{"formula": "rhombohedral Cs2TlIn3F12", "sg": "R-3m, No. 166", "xc": "r²SCAN", "electrons per atom (filled shells, In 5s)": 0.4, "band centre from the valence band top (filled shells, In 5s) [eV]": -5.47, "electrons per atom (filled shells, In 5p)": 0.5, "band centre from the valence band top (filled shells, In 5p) [eV]": -3.84, "electrons per atom (filled shells, F 2p)": 5.6, "band centre from the valence band top (filled shells, F 2p) [eV]": -2.59}
{"formula": "Hf3TiZn2", "sg": "P4mm", "xc": "r²SCAN", "electrons per atom (filled shells, Hf 5d)": 3.3, "band centre from the Fermi level (filled shells, Hf 5d) [eV]": -1.80, "electrons per atom (filled shells, Ti 3d)": 3.0, "band centre from the Fermi level (filled shells, Ti 3d) [eV]": -1.36, "electrons per atom (filled shells, Zn 3d)": 9.9, "band centre from the Fermi level (filled shells, Zn 3d) [eV]": -7.37}
{"formula": "orthorhombic Y2Au3In5", "sg": "Cmc2_1, No. 36", "xc": "r²SCAN", "electrons per atom (filled shells, Y 4d)": 2.1, "band centre from the Fermi level (filled shells, Y 4d) [eV]": -2.45, "electrons per atom (filled shells, Au 5d)": 9.5, "band centre from the Fermi level (filled shells, Au 5d) [eV]": -5.30, "electrons per atom (filled shells, In 5s)": 1.2, "band centre from the Fermi level (filled shells, In 5s) [eV]": -5.90}
{"formula": "monoclinic NaEr(SO4)2", "sg": "P2_1/m, No. 11", "xc": "r²SCAN", "electrons per atom (filled shells, Er 5d)": 1.2, "band centre from the valence band top (filled shells, Er 5d) [eV]": -4.18, "electrons per atom (filled shells, S 3p)": 1.2, "band centre from the valence band top (filled shells, S 3p) [eV]": -6.27, "electrons per atom (filled shells, O 2p)": 4.9, "band centre from the valence band top (filled shells, O 2p) [eV]": -2.95}
{"formula": "tetragonal ZrTaCo2Ir2Zn2", "sg": "P-4m2, No. 115", "xc": "r²SCAN", "electrons per atom (filled shells, Zr 4d)": 3.3, "band centre from the Fermi level (filled shells, Zr 4d) [eV]": -2.78, "electrons per atom (filled shells, Ta 5d)": 4.1, "band centre from the Fermi level (filled shells, Ta 5d) [eV]": -3.17, "electrons per atom (filled shells, Co 3d)": 7.9, "band centre from the Fermi level (filled shells, Co 3d) [eV]": -1.95}
{"formula": "tetragonal La2Nb2Ge2N", "sg": "I4/mmm, No. 139", "xc": "r²SCAN", "electrons per atom (filled shells, Ge 4s)": 1.3, "band centre from the Fermi level (filled shells, Ge 4s) [eV]": -8.54, "electrons per atom (filled shells, Ge 4p)": 2.9, "band centre from the Fermi level (filled shells, Ge 4p) [eV]": -2.36, "electrons per atom (filled shells, N 2p)": 4.0, "band centre from the Fermi level (filled shells, N 2p) [eV]": -5.02}
{"formula": "rhombohedral Cs5AuBi2", "sg": "R-3m, No. 166", "xc": "r2SCAN+rVV10", "electrons per atom (filled shells, Cs 5p)": 6.0, "band centre from the valence band top (filled shells, Cs 5p) [eV]": -10.14, "electrons per atom (filled shells, Au 5d)": 9.8, "band centre from the valence band top (filled shells, Au 5d) [eV]": -3.70, "electrons per atom (filled shells, Bi 6s)": 1.8, "band centre from the valence band top (filled shells, Bi 6s) [eV]": -9.69}
{"formula": "triclinic FeCr2V3(PO4)6", "sg": "P1, No. 1", "xc": "r2SCAN+U", "electrons per atom (filled shells, P 3p)": 1.0, "band centre from the valence band top (filled shells, P 3p) [eV]": -6.96, "electrons per atom (filled shells, O 2p)": 5.0, "band centre from the valence band top (filled shells, O 2p) [eV]": -4.76}
{"formula": "Zr6Fe7", "sg": "R-3m", "xc": "r²SCAN", "electrons per atom (filled shells, Zr 4d)": 3.2, "band centre from the Fermi level (filled shells, Zr 4d) [eV]": -1.84, "electrons per atom (filled shells, Fe 3d)": 6.7, "band centre from the Fermi level (filled shells, Fe 3d) [eV]": -2.47}
{"formula": "Y5As2O10Br", "sg": "C2/m", "xc": "r²SCAN", "electrons per atom (filled shells, O 2p)": 4.9, "band centre from the valence band top (filled shells, O 2p) [eV]": -2.92, "electrons per atom (filled shells, Br 4p)": 5.4, "band centre from the valence band top (filled shells, Br 4p) [eV]": -2.15}
{"formula": "monoclinic TiNb2O7 (titanium niobium oxide)", "sg": "Cm, No. 8", "xc": "r²SCAN", "electrons per atom (filled shells, Ti 3d)": 1.9, "band centre from the valence band top (filled shells, Ti 3d) [eV]": -3.28, "electrons per atom (filled shells, Nb 4d)": 2.5, "band centre from the valence band top (filled shells, Nb 4d) [eV]": -4.32, "electrons per atom (filled shells, O 2p)": 4.8, "band centre from the valence band top (filled shells, O 2p) [eV]": -2.93}
{"formula": "MnNiAs", "sg": "P-62m", "xc": "r²SCAN", "electrons per atom (filled shells, As 4p)": 4.1, "band centre from the Fermi level (filled shells, As 4p) [eV]": -4.83}
{"formula": "hexagonal La2RuIr3", "sg": "P6_3/mmc, No. 194", "xc": "r²SCAN", "electrons per atom (filled shells, La 5d)": 2.3, "band centre from the Fermi level (filled shells, La 5d) [eV]": -2.83, "electrons per atom (filled shells, La 4f)": 0.3, "band centre from the Fermi level (filled shells, La 4f) [eV]": -1.85, "electrons per atom (filled shells, Ru 4d)": 7.2, "band centre from the Fermi level (filled shells, Ru 4d) [eV]": -2.18}
{"formula": "tetragonal LaPd4S2", "sg": "P4_2/mnm, No. 136", "xc": "r²SCAN", "electrons per atom (filled shells, S 3p)": 4.4, "band centre from the Fermi level (filled shells, S 3p) [eV]": -5.13}
{"formula": "monoclinic C15H16BrNO4", "sg": "P2_1, No. 4", "xc": "r2SCAN+rVV10", "electrons per atom (filled shells, C 2p)": 2.7, "band centre from the valence band top (filled shells, C 2p) [eV]": -4.65, "electrons per atom (filled shells, H 1s)": 0.7, "band centre from the valence band top (filled shells, H 1s) [eV]": -5.09, "electrons per atom (filled shells, O 2p)": 4.6, "band centre from the valence band top (filled shells, O 2p) [eV]": -3.67}
{"formula": "Y2As4O9", "sg": "P-1", "xc": "r²SCAN", "electrons per atom (filled shells, Y 4d)": 1.1, "band centre from the valence band top (filled shells, Y 4d) [eV]": -3.50, "electrons per atom (filled shells, As 4s)": 1.3, "band centre from the valence band top (filled shells, As 4s) [eV]": -6.98, "electrons per atom (filled shells, As 4p)": 1.8, "band centre from the valence band top (filled shells, As 4p) [eV]": -3.87}
{"formula": "triclinic Na3Gd(PO4)2", "sg": "P-1, No. 2", "xc": "r²SCAN", "electrons per atom (filled shells, Gd 5d)": 1.1, "band centre from the valence band top (filled shells, Gd 5d) [eV]": -3.35, "electrons per atom (filled shells, Gd 4f)": 7.1, "band centre from the valence band top (filled shells, Gd 4f) [eV]": -2.47, "electrons per atom (filled shells, P 3p)": 1.1, "band centre from the valence band top (filled shells, P 3p) [eV]": -4.82}
{"formula": "tetragonal Ti2NiGa2", "sg": "P4/mbm, No. 127", "xc": "r²SCAN", "electrons per atom (filled shells, Ti 3d)": 2.9, "band centre from the Fermi level (filled shells, Ti 3d) [eV]": -1.52, "electrons per atom (filled shells, Ni 3d)": 8.8, "band centre from the Fermi level (filled shells, Ni 3d) [eV]": -1.93, "electrons per atom (filled shells, Ga 4s)": 1.2, "band centre from the Fermi level (filled shells, Ga 4s) [eV]": -6.94}
{"formula": "tetragonal BaAuAlGe2", "sg": "I4mm, No. 107", "xc": "r²SCAN", "electrons per atom (filled shells, Ba 5p)": 6.0, "band centre from the Fermi level (filled shells, Ba 5p) [eV]": -13.42, "electrons per atom (filled shells, Au 5d)": 9.6, "band centre from the Fermi level (filled shells, Au 5d) [eV]": -5.05, "electrons per atom (filled shells, Al 3p)": 2.3, "band centre from the Fermi level (filled shells, Al 3p) [eV]": -3.60}
{"formula": "Hf3Rh5", "sg": "Cmmm", "xc": "r²SCAN", "electrons per atom (filled shells, Hf 5d)": 2.8, "band centre from the Fermi level (filled shells, Hf 5d) [eV]": -3.12, "electrons per atom (filled shells, Rh 4d)": 8.3, "band centre from the Fermi level (filled shells, Rh 4d) [eV]": -2.79}
{"formula": "cubic TiVMoPt", "sg": "F-43m, No. 216", "xc": "r²SCAN", "electrons per atom (filled shells, Pt 5d)": 8.8, "band centre from the Fermi level (filled shells, Pt 5d) [eV]": -4.72}
{"formula": "rhombohedral Li2WBr6", "sg": "R-3, No. 148", "xc": "r2SCAN+U+rVV10", "electrons per atom (filled shells, W 5d)": 4.3, "electrons per atom (filled shells, Br 4p)": 5.4, "band centre from the valence band top (filled shells, Br 4p) [eV]": -2.15}
{"formula": "monoclinic Zr3Co2", "sg": "C2/m, No. 12", "xc": "r²SCAN", "electrons per atom (filled shells, Zr 4d)": 3.1, "band centre from the Fermi level (filled shells, Zr 4d) [eV]": -1.95, "electrons per atom (filled shells, Co 3d)": 7.8, "band centre from the Fermi level (filled shells, Co 3d) [eV]": -2.08}
{"formula": "monoclinic Sr2InWO6", "sg": "P2_1/c, No. 14", "xc": "r2SCAN+U", "electrons per atom (filled shells, In 5s)": 0.5, "band centre from the valence band top (filled shells, In 5s) [eV]": -7.73, "electrons per atom (filled shells, In 5p)": 0.7, "band centre from the valence band top (filled shells, In 5p) [eV]": -5.71, "electrons per atom (filled shells, W 5d)": 3.3, "band centre from the valence band top (filled shells, W 5d) [eV]": -5.42}
{"formula": "monoclinic Li2MoO3 (lithium molybdate(IV))", "sg": "C2/m, No. 12", "xc": "r2SCAN+U", "electrons per atom (filled shells, Mo 4d)": 3.8, "band centre from the valence band top (filled shells, Mo 4d) [eV]": -3.88, "electrons per atom (filled shells, O 2p)": 5.1, "band centre from the valence band top (filled shells, O 2p) [eV]": -3.70}
{"formula": "tetragonal ZnInGa5", "sg": "P4/mmm, No. 123", "xc": "r²SCAN", "electrons per atom (filled shells, Ga 4s)": 1.3, "band centre from the Fermi level (filled shells, Ga 4s) [eV]": -5.45, "electrons per atom (filled shells, Ga 4p)": 2.0, "band centre from the Fermi level (filled shells, Ga 4p) [eV]": -3.92}
{"formula": "orthorhombic TaFeIrPt", "sg": "Pmmm, No. 47", "xc": "r²SCAN", "electrons per atom (filled shells, Pt 5d)": 8.8, "band centre from the Fermi level (filled shells, Pt 5d) [eV]": -4.68}
{"formula": "monoclinic C16H12N2S2", "sg": "P2_1/m, No. 11", "xc": "r2SCAN+rVV10", "electrons per atom (filled shells, C 2p)": 2.8, "band centre from the valence band top (filled shells, C 2p) [eV]": -5.25, "electrons per atom (filled shells, H 1s)": 0.7, "band centre from the valence band top (filled shells, H 1s) [eV]": -6.02, "electrons per atom (filled shells, N 2p)": 3.3, "band centre from the valence band top (filled shells, N 2p) [eV]": -3.93}
{"formula": "monoclinic Sc2NiGe3", "sg": "Cm, No. 8", "xc": "r²SCAN", "electrons per atom (filled shells, Sc 3d)": 2.0, "band centre from the Fermi level (filled shells, Sc 3d) [eV]": -2.00, "electrons per atom (filled shells, Ni 3d)": 8.9, "band centre from the Fermi level (filled shells, Ni 3d) [eV]": -2.30, "electrons per atom (filled shells, Ge 4s)": 1.4, "band centre from the Fermi level (filled shells, Ge 4s) [eV]": -9.03}
{"formula": "monoclinic K3Dy2TmO6", "sg": "C2/m, No. 12", "xc": "r²SCAN", "electrons per atom (filled shells, K 3p)": 6.0, "band centre from the valence band top (filled shells, K 3p) [eV]": -12.22, "electrons per atom (filled shells, Dy 5d)": 1.3, "band centre from the valence band top (filled shells, Dy 5d) [eV]": -1.66, "electrons per atom (filled shells, Tm 5d)": 1.2, "band centre from the valence band top (filled shells, Tm 5d) [eV]": -1.64}
{"formula": "rhombohedral LaCo3Si7", "sg": "R-3c, No. 167", "xc": "r²SCAN", "electrons per atom (filled shells, Si 3p)": 2.7, "band centre from the Fermi level (filled shells, Si 3p) [eV]": -4.90}
{"formula": "Ag2HgSF2", "sg": "Cmcm", "xc": "r²SCAN", "electrons per atom (filled shells, F 2p)": 5.7, "band centre from the valence band top (filled shells, F 2p) [eV]": -3.47}